Calculated properties

Crystal; Space group; System; Functional; G-modulus [GPa]; Young's modulus of elasticity [GPa]; measured
VCo3; Pm-3m; -; r²SCAN; 114; 293; -
LaPtGa₄; Cmcm; without spin polarization; r²SCAN; 46.6; 119; -
LiB₄CN₃; Cmcm; -; r²SCAN; 83; 202; -
CaHgGe; P6₃mc; -; r²SCAN; 35; 87; -
Mg₂Ti₂C; P3̄m1; without spin polarization; r²SCAN; 52; 129; -
Co₅Be₄Si; P4/m; -; r²SCAN; 155; 378; -
MoRe₂S₄; P1̄; -; r²SCAN; 39.8; 96.8; -
BNT; R3̄; -; r2SCAN+rVV10; 38; 94; -
GdCuAu; Imm2; -; r²SCAN; 22; 60; -
thulium oxysulfide; P3̄m1; -; GGA-PBE; 70; 178; -
lithium hydride; R3m; -; GGA-PBE; 17.1; 42; LiH (Fm-3m): shear modulus = 35 GPa (polycrystal, 298 K, 7Li isotope, ultrasound), Young's modulus = 79.3 GPa (polycrystal, 298 K, 7Li isotope, Voigt average of single-crystal constants, ultrasound)
WRe3N; P63mc; -; r²SCAN; 177; 461; -